DFT results

DFT-PBEsol gives C4 Si1 Ta2 Zr4 in #12 an isotropic aggregate V<sub>P</sub> of 6.405 km s⁻¹, a shear sound speed (polycrystalline) of 3.767 km s⁻¹ and a Θ<sub>D</sub> (elastic) of 512.6 K.
TASK gives S substituting for O (site 5 of 6) in Mg1 O4 Sn1 Zn1 in #8 (1-in-16 replacement) a computed E<sub>gap</sub> (HOMO-LUMO) of 1.062 eV.
r2SCAN0 gives P substituting for O (next to 4 La) in La2 O5 Sn1 in #55 (1-in-20 replacement) a computed largest energy gap near the Fermi level of 2.749 eV, a computed E<sub>gap</sub> (HOMO-LUMO) of 2.749 eV, a net spin magnetisation per cell of 1 μB and a highest spin magnetic moment among all atomic sites of 0.555 μB.
HSE06+D3(BJ) gives an ultrathin sheet of Se1 Te2 in #160 (1-layer) (remark: doubtful: it includes the strain energy of another functional's geometry) a formation energy of 0.26 eV atom⁻¹.